DFT results

Task: estimate the r2SCAN result for the Rh-Pd-Pt-Sn compound RhPdPtSn (space group F-43m).
Answer: calculated band gap with spin-orbit coupling 0.00 eV

Q: What does r2SCAN give for the Pd-Ag-Bi compound Pd2AgBi (space group P4/mmm)?
A: The calculated band gap with spin-orbit coupling is 0.00 eV.

Q: What does HSE06 give for ordered Sr0.5Ca0.5AuP (space group P-3m1)?
A: The calculated band gap with spin-orbit coupling is 0.00 eV.

Task: estimate the r2SCAN result for V2W3Cr (space group Cmmm).
Answer: calculated band gap with spin-orbit coupling 0.00 eV

Q: What does HSE06 give for the barium gold antimonide Ba2Au5Sb3 (space group Ibam)?
A: The calculated band gap with spin-orbit coupling is 0.00 eV.

Task: estimate the r2SCAN result for Sr4Pt2Ga3 (space group C2/m).
Answer: calculated band gap with spin-orbit coupling 0.00 eV

Task: estimate the r2SCAN result for the Zr-Fe-Ir compound Zr2FeIr3 (space group R-3m).
Answer: calculated band gap with spin-orbit coupling 0.00 eV

Task: estimate the r2SCAN result for Ni4Pt3 (space group I4/mmm).
Answer: calculated band gap with spin-orbit coupling 0.00 eV

Task: estimate the r2SCAN result for the barium iridium boride BaIr2B2 (space group Fddd).
Answer: calculated band gap with spin-orbit coupling 0.00 eV

Q: What does r2SCAN give for the Mg-Co-Sn compound Mg2Co3Sn (space group R-3m)?
A: The calculated band gap with spin-orbit coupling is 0.00 eV.

Task: estimate the r2SCAN result for the Ta-Pt-Sn compound TaPt9Sn2 (space group P4/mmm).
Answer: calculated band gap with spin-orbit coupling 0.00 eV

Q: What does r²SCAN+rVV10 give for the strontium thallium nitride Sr2TlN (space group Cmcm)?
A: The calculated band gap with spin-orbit coupling is 0.00 eV.

Task: estimate the r2SCAN result for the Ti-V-Au compound TiVAu (space group P4/nmm).
Answer: calculated band gap with spin-orbit coupling 0.00 eV

Q: What does HSE06 give for the gold zirconium sulfide AuZr2S4 (space group Fd-3m)?
A: The calculated band gap with spin-orbit coupling is 0.00 eV.

Q: What does r2SCAN give for BiSc5Se4 (space group Immm)?
A: The calculated band gap with spin-orbit coupling is 0.00 eV.

Q: What does r2SCAN give for the Ti-Pt-Al compound Ti12PtAl3 (space group P4/mmm)?
A: The calculated band gap with spin-orbit coupling is 0.00 eV.

Task: estimate the r2SCAN result for the Cs-Pt-Sn compound CsPtSn2 (space group Cmcm).
Answer: calculated band gap with spin-orbit coupling 0.00 eV

Task: estimate the r2SCAN result for the Hf-Nb-Pt compound HfNbPt4 (space group C2/m).
Answer: calculated band gap with spin-orbit coupling 0.00 eV

Q: What does r2SCAN give for the scandium tin carbide Sc7Sn3C2 (space group Cmmm)?
A: The calculated band gap with spin-orbit coupling is 0.00 eV.

Task: estimate the r2SCAN result for the nickel aluminum tin arsenide Ni7AlSn2As2 (space group I4/mmm).
Answer: calculated band gap with spin-orbit coupling 0.00 eV

Q: What does r2SCAN give for the Ti-Rh-Bi compound Ti8RhBi2 (space group C2/m)?
A: The calculated band gap with spin-orbit coupling is 0.00 eV.

Q: What does HSE06 give for the Sr-Mg-Sn compound SrMgSn (space group P63mc)?
A: The calculated band gap with spin-orbit coupling is 0.00 eV.

Q: What does HSE06 give for the Pt-In-Bi compound Pt5InBi (space group P4/mmm)?
A: The calculated band gap with spin-orbit coupling is 0.00 eV.

Q: What does r2SCAN give for the Fr-Hg-Sn compound FrHgSn (space group Cm)?
A: The calculated band gap with spin-orbit coupling is 0.00 eV.